Calculations on Cl transfer from adsorbed SiBr3Cl to the Mo/Si-terminated tetragonal MoSi2(110) surface to give SiBr3* and Cl* with rev-vdW-DF2 (remark: the barrier may be too low, as DFT didn't follow the whole path) yield a d_TS(Cl-Si), breaking bond of 3.82 Å, a modulus of the imaginary harmonic frequency of the transition structure on a rigid slab of 8 cm⁻¹, a net Bader charge of the adsorbate at the transition state of -1.01 e and a ZPE correction to the forward barrier of -0.01 eV. With rev-vdW-DF2, we obtain for the reaction SiCl4* → SiCl3* + Cl* on Co/Si-terminated CoSi(100) precovered with 1.9 (Cp) per nm² (periodic surface cell of 1.56 square nanometres) (remark: DFT didn't follow the whole path) a d_TS(Cl-Si), breaking bond of 2.17 Å, a modulus of the imaginary harmonic frequency of the transition structure on a rigid slab of 126 cm⁻¹, a net Bader charge of the adsorbate at the transition state of -0.23 e and a ZPE correction to the forward barrier of -0.03 eV.